HSE06 on r²SCAN geometries run on amorphous InGaZnO4 cooled from the melt at 270 K/ps, Ga atom (bonded to 4 O; 3.18 Å from the defect) at interstitial H (charge -1; as H on metal; nearest metals Ga at 1.6 Å, Zn at 2.5 Å, Zn at 2.8 Å, Ga at 3.1 Å and Ga at 3.2 Å) (remark: such values missed their lab check; a learned potential made the glass; usually not the lowest form at this charge) finished: ⁷¹Ga quadrupole coupling C_Q (eQV_zz/h) = -25.3 MHz
PBEsol on HSE06 geometries run on monoclinic HfO2 (P2_1/c, monoclinic), La(Hf) center, charge +1, spin 1, about C1 symmetry, nucleus: Hf with 7 O at 2.02 to 2.29 Å, 3.92 Å from the atom with the most spin (remark: a lower, rearranged state exists) finished: site spin magnetisation (Voronoi-cell integration) = 0.006 electrons
HSE06 hybrid DFT run on alpha-quartz O2Si, Zn(Si) center, charge -1, spin 1/2, about C2 symmetry, nucleus: Zn with 4 O at 1.84 to 1.86 Å, part of the defect, 1.84 Å from the atom with the most spin finished: CQ(⁶⁷Zn) = -22.6 MHz, nuclear quadrupole coupling asymmetry η = 0.19, site spin magnetisation (Voronoi-cell integration) = 0.152 electrons, l = 0 projected spin population in the atom's PAW sphere = -0.015 electrons, local p-channel spin population (PAW-sphere projection) = -0.003 electrons, d-projected spin magnetization within the atom's PAW sphere = 0.178 electrons
r²SCAN on r²SCAN+rVV10 geometries run on NH2/NH-terminated β-Si3N4(0001) with 6.0 NH2 nm⁻² and 6.0 NH nm⁻², Hf atom (in C13H17HfO; bonded to O and 10 C, and to N of the surface) of the adsorbed product of the step N-H* + Hf(MeCp)2Me(OMe) → N-Hf(MeCp)2(OMe)* + CH4, coverage 0.67 per nm² (remark: the product may have lower forms) finished: ground-state Bader charge of Hf = 2.32 e, final-state Bader charge of Hf, including the core-hole charge = 2.26 e, ΔN_Bader of the adsorbate (core-hole state minus ground state, overestimates charge transfer) = 0.27
PBE0-D3(BJ)//ωB97X-D3(BJ) run on gas-phase dissociative ionization e⁻ + Rh(acac)(cod) → Rh(acac)⁺ + cod + 2 e⁻, acac: acetylacetonato, cod: 1,5-cyclooctadiene (remark: not checked against measurements) finished: thermodynamic threshold (T = 0 K) = 10.65 eV
r2SCAN meta-GGA run on TiSi2 (Fddd), W migration by the interstitial mechanism, axes a < b < c (remark: not checked against measurements) finished: Em (3D) = 1.37 eV, highest saddle-point energy along the W diffusion path relative to bulk W = 4.46 eV, relative energy of the true interstitial configuration, referenced to the most stable configuration with the atom on a host site = 0.33 eV, direct interstitial hopping barrier (no intermediate substitutional configuration) = 1.04 eV
r²SCAN (VASP) run on Ge (Fd-3m, cubic), interstitial Ni at the intrinsic stacking fault on (111), charge 0 (remark: not checked against measurements) finished: E_seg at the most favorable fault site, negative for attraction to the fault = -0.224 eV
B3LYP-D4/C-PCM run on first transition state in the aqueous cleavage of the Si-N bond of Si(OSiH3)3-NHSiH3 (a cluster model of silicon oxynitride) by OH⁻, 3 further explicit waters, etchant at 1 mol/L, associative path; at this point: Si-O forms finished: d(Si–N) for the bond to the leaving group = 1.703 Å, unsigned wavenumber of the imaginary mode = 108 cm^-1, forming Si–O bond distance = 2.536 Å, angle between the forming bond and the leaving-group bond = 77 degrees
RPBE on r²SCAN+rVV10 geometries run on short-circuited IrAl/KNbO3/IrAl (001) heterostructure with Ir-terminated IrAl and with KNbO3 in the tetragonal P4mm phase, 17 cation planes thick, ending in KO, CsCl-type IrAl strained to fit the film, abrupt single-domain model (remark: the same calculation in HSE06 missed its lab check; the electrode is strained by up to 6.1%; sensitive to the k-mesh; carriers spilled into the film in r2SCAN+rVV10, so barriers and fields reflect a pinned band edge, not the interface) finished: n-type SBH (polarization away from the interface) = 0.39 eV, electron SBH at the interface on the head side of the polarization vector = -0.33 eV, φBp at the interface where P points from the electrode into the film = 1.25 eV, Φp (P pointing toward the interface) = 1.96 eV
r²SCAN+rVV10 on r²SCAN geometries run on Rb atom dissolved interstitially in amorphous InGaZnO4, Fermi level at mid-gap (remark: not checked against measurements; a learned potential made the glass) finished: lowest-energy charge state = 1 e
harmonic transition-state theory on rev-vdW-DF2 run on reaction Rh(EtCp)(CO)2* → Rh(CO)2* + (EtCp)* on Rh(111) (remark: this method missed its lab check on barriers; it probably has a faster way to split; DFT didn't follow the whole path) finished: log₁₀ of the forward rate constant kf (s⁻¹) at 200 °C = 10.4, log₁₀ of the forward rate constant kf (s⁻¹) at 300 °C = 10.8, log₁₀ of the forward rate constant kf (s⁻¹) at 400 °C = 11.1, base-10 logarithm of the per-site reverse rate constant in s⁻¹ at 300 °C and unit coverages = 4.5, log₁₀ of the surface reaction probability per collision from the gas phase at 300 °C = 0.0
r²SCAN on HSE06 geometries run on β-Ga2O3, C(O)–C(O), charge -1, spin 1/2, on the O site with 3 Ga at a mean 1.87 Å and the O site with 3 Ga at a mean 1.87 Å, about C2h symmetry, nucleus: Ga with 3 O at 1.85 to 1.87 Å and 1 C at 1.99 Å, 1.99 Å from the atom with the most spin, mean of 4 alike (remark: the isotropic part lacks core polarization; in a test radical the isotropic part was over 25% off the all-electron value) finished: ⁶⁹Ga isotropic hyperfine coupling = 533 MHz, axial hyperfine coupling constant b of ⁶⁹Ga (with A∥ = a + 2b) = 28.6 MHz
r²SCAN+rVV10 run on freestanding Hf0.5Zr0.5O2 membrane with (101) faces and 6 cation layers, derived from the tetragonal P42/nmc polymorph, indexed on a 3.6 × 3.6 × 5.2 Å cell, Hf and Zr in alternate planes, bare, doped with 2 Gd for Hf and 1 O vacancy per 45 Å² cell, dopants in the middle layers (remark: not checked against measurements; the doped film is only metastable) finished: dissolution energy of bixbyite Gd2O3 with displaced host cations forming monoclinic HfO2 = -0.230 eV per Gd, magnitude of the doping-induced change in the vacuum-level step = 0.48 eV
PBEsol on rescaled r²SCAN geometries run on Pd2Si (P-62m), H trapped at a vacancy of Pd, the lowest of the inequivalent Pd sites, H next to 2 Pd (remark: not checked against measurements) finished: interstitial H–vacancy binding energy without zero-point correction (positive = attractive) = 0.36 eV, trapping energy of interstitial hydrogen at the vacancy (positive if trapping is favourable, including r2SCAN zero-point energy) = 0.34 eV
PBE0-D3(BJ) run on gaseous IrCp(CO)(NMe3) finished: shortest center-to-ligand Ir-C distance = 1.802 Å, maximum Ir-C distance between the central atom and its ligands = 2.309 Å, R(Ir-N), central atom-ligand = 2.157 Å, intrinsic atomic orbital charge on the central Ir = 0.51 e, Bader charge of the central Ir atom = 0.47 e
r²SCAN+rVV10 run on CoCp(CO)2 adsorbed on hydroxylated anatase TiO2(001), with 4.7 terminal OH per nm², coverage 0.78 per nm², intact (remark: the real surface's reconstruction is left out) finished: energy cost of deforming the surface to its adsorbed geometry = 0.04 eV, adsorbate preparation energy = 0.01 eV, adsorbate-slab interaction energy, excluding deformation energies = -0.85 eV, nonlocal correlation contribution to the adsorption energy (dispersion) = -0.44 eV
transition-state theory on r²SCAN-D4//PBE0-D3(BJ) run on gas-phase reaction AlH3 + H2S → AlH2(SH) + H2 (remark: not checked against measurements; the barrier from the reactants' complex may be much higher) finished: log10(k_obs/s⁻¹) under pseudo-first-order conditions, 100 Pa co-reactant, 200 °C = 6.3, log10(k_obs/s⁻¹) under pseudo-first-order conditions, 100 Pa co-reactant, 300 °C = 5.9, log10(k_obs/s⁻¹) under pseudo-first-order conditions, 100 Pa co-reactant, 400 °C = 5.6
r²SCAN-D4//ωB97X-D3(BJ) run on the gas-phase dissociative ionization e⁻ + W(CO)4(NCMe) → W(CO)3(NCMe)⁺ + CO + 2 e⁻, NCMe: acetonitrile (remark: not checked against measurements) finished: thermodynamic threshold (T = 0 K) = 9.14 eV
r²SCAN + T-matrix and Boltzmann transport run on AlN, In(Al) center, neutral, 1e20 defects/cm³ (remark: this method missed its lab check) finished: average inverse relaxation time for phonon-defect scattering at 2 THz = 2.4 ns⁻¹, average inverse relaxation time for phonon-defect scattering at 3 THz = 41 ns⁻¹, average inverse relaxation time for phonon-defect scattering at 4 THz = 520 ns⁻¹, average inverse relaxation time for phonon-defect scattering at 6 THz = 82 ns⁻¹, average inverse relaxation time for phonon-defect scattering at 8 THz = 69 ns⁻¹, average inverse relaxation time for phonon-defect scattering at 12 THz = 74 ns⁻¹
r²SCAN+rVV10//rev-vdW-DF2 run on step in which adsorbed CHCHCHC and adsorbed O react to give adsorbed CCHCHC and adsorbed OH on Ru(0001) (remark: the same calculation in rev-vdW-DF2 missed its lab check) finished: ΔE‡ from the separately adsorbed reactants = 1.60 eV
PBE0-D3(BJ) on r²SCAN+rVV10 geometries run on Si4O5N2 in non-crystalline form, reaction Si-N + H2O → Si-OH + H-N of one molecule with one Si-N bond, at one 1.75 Å bond picked for a low transition state, with the attacked Si bonded to 2 O and 2 N, and the leaving N to 3 Si at angles of 115° and 129° to the bond (remark: barely checked against measurements; a learned potential made the glass; probably about 0.2 eV too low, to judge by coupled cluster on molecules; the attacked bond doesn't fully break) finished: energy of the activated complex relative to the free gas and the bare glass = 0.04 eV, ETS − E(lowest state of the molecule beside the bond) = 0.61 eV
LAK on r²SCAN geometries run on a-GaZnO (Ga:Zn = 5:1), Ga atom (neighbours O at 1.84, 1.84, 1.86 and 1.88 Å; nearest metal Ga at 3.01 Å; 4.28 Å from the defect) at interstitial H (charge 0; as H on metal; nearest metals Zn at 1.8 Å, Zn at 2.3 Å, Ga at 2.5 Å, Ga at 2.9 Å and Ga at 3.1 Å) (remark: a learned potential made the glass; this form is never the stable one in HSE06) finished: site-projected s spin magnetisation (PAW sphere) = 0.002 electrons, l = 1 projected spin population in the atom's PAW augmentation sphere = 0.004 electrons, local d spin magnetization in the PAW sphere = 0.001 electrons
r²SCAN ΔSCF on r²SCAN+rVV10 geometries run on clean (111) surface of copper, C atom (bonded to 3 H and Al, and to Cu of the surface) of intact adsorbed AlMe3, coverage 1.14 per nm² (remark: its lab check passed, but had no case like this) finished: C 1s core-level binding energy (CLBE, Fermi-level reference, aligned to one measured peak) = 283.43 eV
PBEsol on rescaled r²SCAN geometries run on Os (P6_3/mmc, hexagonal), free-standing 0.86 nm thick (0001) film, 4 atomic layers, 300 K, current along [1-100] (remark: not checked against measurements) finished: conductance per unit width in the ballistic limit (Fermi energy shifted by -0.2 eV) = 17.7 G₀/nm, conductance per unit width in the ballistic limit (Fermi energy shifted by -0.1 eV) = 16.5 G₀/nm, conductance per unit width in the ballistic limit (Fermi energy shifted by +0.1 eV) = 16.4 G₀/nm, conductance per unit width in the ballistic limit (Fermi energy shifted by +0.2 eV) = 17.5 G₀/nm